With r2SCAN+rVV10 with HSE06 band edges, we obtain for CuZn(110) on HfO2(210) (polar orthorhombic hafnia structure) an electron Schottky barrier of 2.55 eV.